Computed values

r2SCAN meta-GGA run on LiNb6Ir intermetallic in Pm-3 finished: bulk modulus K = 182 GPa